Compound & Space group & Functional & Remark & Theoretical band gap [eV] \\
\hline
La₂YLuO₆ & P3m1 & HSE06@PBE & doubtful & 5.57 \\